{"compound": "monoclinic Cu5Au5Sn2", "space_group": "P2", "system": "1 + 1 superlattice", "method": "DFT (r2SCAN)", "mean nearest-neighbour (NN) distance of gold for a coordination number of 12 [Å]": 2.838, "mean nearest-neighbour (NN) distance of copper for a coordination number of 12 [Å]": 2.814}
{"compound": "monoclinic VAu2", "space_group": "C2/m", "method": "DFT (r2SCAN)", "mean nearest-neighbour (NN) distance of gold for a coordination number of 12 [Å]": 2.854}